Calculated properties

amorphous InGaZnO$_4$, hydroxyl's O at interstitial H (charge +1) by r²SCAN with a full core hole (remark: such values missed their lab check; a learned potential made the glass; some sites aren't minima in HSE06; some sites include a lasting rearrangement of the glass) -> onset energy of oxygen K-shell absorption (0.25 Mb crossing, 1 eV spectral broadening, calibrated with the measured ZnO peak, average of the 6 atoms with bonds to 2 In and 1 Ga) 533.60 eV, onset energy of oxygen K-shell absorption (0.25 Mb crossing, 1 eV spectral broadening, calibrated with the measured ZnO peak, average of the 4 atoms with bonds to 2 In and 1 Zn) 533.49 eV, onset energy E$_{onset}$ of the O K absorption edge at 0.25 Mb (average of the 3 sites with a first coordination shell of 3 In, 1 eV broadening, calibrated against the measured ZnO peak) 533.43 eV, onset energy of oxygen K-shell absorption (0.25 Mb crossing, 1 eV spectral broadening, calibrated with the measured ZnO peak, average of the 8 atoms with bonds to 1 In and 1 Ga) 533.36 eV, mean O K-edge NEXAFS onset of the 8 sites having 1 In, 1 Ga and 1 Zn as bonded neighbours (threshold of 0.25 Mb, spectra broadened by 1 eV and calibrated to the experimental peak of ZnO) 533.59 eV, onset energy of oxygen K-shell absorption (0.25 Mb crossing, 1 eV spectral broadening, calibrated with the measured ZnO peak, average of the 4 atoms with bonds to 1 In and 1 Zn) 532.96 eV
amorphous In$_2$O$_3$, O atom (neighbours In at 2.08 Å (which has 6 O), In at 2.13 Å (6 O), In at 2.27 Å (5 O), In at 2.29 Å (6 O)), defect-free, quenched sample 4, 1 eV broadening, energy scale calibrated to ZnO's measured peak by LAK with a full core hole on r²SCAN geometries (remark: such values missed their lab check; a learned potential made the glass) -> O K-edge absorption onset at a cross section of 0.25 Mb 531.83 eV, absorption-weighted mean photon energy ⟨E⟩ at the O K edge from 528 to 548 eV 537.96 eV, X-ray absorption peak energy E$_p$ (O K edge, 1st of 3 peaks) 533.6 eV, O K-edge photoabsorption peak location (no. 2 of 3) 536.0 eV, energy of the 3rd of 3 peaks in the O K-edge XAS spectrum 538.2 eV
a-InGaO (In:Ga = 3:1), O atom (neighbours Ga at 1.90 Å (which has 5 O), In at 2.10 Å (5 O), In at 2.20 Å (6 O), In at 2.32 Å (6 O)), defect-free, quenched sample 3, 1 eV broadening, energy scale calibrated to ZnO's measured peak by r²SCAN with a full core hole (remark: such values missed their lab check; a learned potential made the glass) -> O K-edge absorption onset at a cross section of 0.25 Mb 532.24 eV, absorption-weighted mean photon energy ⟨E⟩ at the O K edge from 528 to 548 eV 538.54 eV, X-ray absorption peak energy E$_p$ (O K edge, 1st of 2 peaks) 534.4 eV, O K-edge photoabsorption peak location (no. 2 of 2) 537.4 eV
amorphous In-Ga-Zn oxide (In:Ga:Zn = 3:1:1), O atom (neighbours Ga at 1.85 Å (which has 4 O), In at 2.15 Å (6 O), In at 2.18 Å (6 O); 3.21 Å from the defect) at an O vacancy (charge 0; the missing O was bonded to 2 In and 1 Ga; nearest metals Ga at 1.6 Å, In at 1.9 Å, In at 2.6 Å, In at 3.5 Å and In at 3.7 Å), 1 eV broadening, energy scale calibrated to ZnO's measured peak by r²SCAN with half a core hole (remark: such values missed their lab check; a learned potential made the glass; it may ionize in a larger cell) -> O K-edge absorption onset at a cross section of 0.25 Mb 531.75 eV, absorption-weighted mean photon energy ⟨E⟩ at the O K edge from 528 to 548 eV 538.45 eV, X-ray absorption peak energy E$_p$ (O K edge, 1st of 2 peaks) 534.3 eV, O K-edge photoabsorption peak location (no. 2 of 2) 539.2 eV
amorphous In-Ga-Zn oxide (In:Ga:Zn = 1:2:1), O atom (of a hydroxyl; neighbours Ga at 1.90 Å (which has 4 O), Ga at 1.97 Å (5 O); H at 0.971 Å; 0.97 Å from the defect) at interstitial H (charge +1; as a hydroxyl; nearest metals Ga at 2.4 Å, Ga at 2.4 Å, Zn at 2.4 Å, Ga at 2.7 Å and Zn at 2.8 Å), 1 eV broadening, energy scale calibrated to ZnO's measured peak by r²SCAN with a full core hole (remark: such values missed their lab check; a learned potential made the glass) -> O K-edge absorption onset at a cross section of 0.25 Mb 534.32 eV, absorption-weighted mean photon energy ⟨E⟩ at the O K edge from 528 to 548 eV 539.40 eV, energy position E$_{max}$ of the only O K-edge XAS maximum 536.4 eV
amorphous In-Ga-Zn oxide (In:Ga:Zn = 1:3:6), O atom (neighbours Zn at 1.90 Å (which has 5 O), Zn at 1.91 Å (4 O), Zn at 1.97 Å (4 O), Zn at 2.02 Å (4 O)), defect-free, quenched sample 4, rearranged to a lower form, 1 eV broadening, energy scale calibrated to ZnO's measured peak by r²SCAN with half a core hole (remark: such values missed their lab check; a learned potential made the glass) -> O K-edge absorption onset at a cross section of 0.25 Mb 532.52 eV, absorption-weighted mean photon energy ⟨E⟩ at the O K edge from 528 to 548 eV 539.23 eV, X-ray absorption peak energy E$_p$ (O K edge, 1st of 3 peaks) 534.3 eV, O K-edge photoabsorption peak location (no. 2 of 3) 536.7 eV, energy of the 3rd of 3 peaks in the O K-edge XAS spectrum 546.0 eV
amorphous 10:1:1 indium-gallium-zinc oxide, O atom (neighbours In at 2.08 Å (which has 5 O), In at 2.11 Å (6 O), In at 2.16 Å (6 O)), defect-free, quenched sample 2, 1 eV broadening, energy scale calibrated to ZnO's measured peak by r²SCAN with half a core hole (remark: such values missed their lab check; a learned potential made the glass) -> O K-edge absorption onset at a cross section of 0.25 Mb 530.92 eV, absorption-weighted mean photon energy ⟨E⟩ at the O K edge from 528 to 548 eV 538.36 eV, X-ray absorption peak energy E$_p$ (O K edge, 1st of 2 peaks) 533.3 eV, O K-edge photoabsorption peak location (no. 2 of 2) 537.6 eV
amorphous Ga$_2$O$_3$, hydroxyl's O at interstitial H (charge +1) by LAK with a full core hole on r²SCAN geometries (remark: such values missed their lab check; a learned potential made the glass; some sites include a lasting rearrangement of the glass) -> 16-site average of the O K-shell photoabsorption threshold E$_{th}$ (0.25 Mb crossing, 1 eV smearing, calibrated to the experimental ZnO peak position) 534.14 eV, minimum O K-edge absorption onset over 16 sites (cross-section threshold 0.25 Mb, 1 eV broadening, calibrated to the measured ZnO peak) 533.62 eV, maximum O K-edge absorption onset over 16 sites (cross-section threshold 0.25 Mb, 1 eV broadening, calibrated to the measured ZnO peak) 534.60 eV, 1σ(E$_{onset}$) for O K-edge absorption over 16 sites 0.29 eV, center of gravity of the O K-edge absorption from 528 to 548 eV (mean of 16 sites, 1 eV broadening, energy scale calibrated to the measured ZnO peak) 539.68 eV, minimum over 16 sites of the intensity-weighted mean energy of the O K-edge absorption in the 528–548 eV range, with 1 eV broadening and calibration to the measured ZnO peak 539.23 eV